1. GaAl3B2N6 [P3m1]: WC computed bandgap 3.74 eV
2. Cr4Mo2NbZrC4 [I4mm, no. 107], under 5 GPa pressure: HSE06 computed bandgap 0.00 eV